{"formula": "Al(CH3CH(CH2)CH3)Cl2 adsorbed on Al/Ru-terminated RuAl(110)", "xc": "rev-vdW-DF2", "Al–Cl bond length in the adsorbate [Å]": 2.24}